First-principles data

Within DFT-PBEsol, AlGa5As6 in P31m is found to have a calculated band gap of 0.6 eV.
Within PET-OMat-S (machine-learned potential), PtCoSi2 in P4mm is found to have a lowest optical phonon at the zone centre (negative if imaginary) of 126.8 cm⁻¹.
Within PBE0@PBE, PdSeO4 in C2/c ([100]–[010] shear strain: +1.2%) is found to have a calculated smallest direct gap of 4.047 eV.
Within DFT-PBEsol, RbCuMnS2 in I-4m2 (-1% biaxial strain in the (100) plane) is found to have a magnetic moment of 0.0 μB per atom.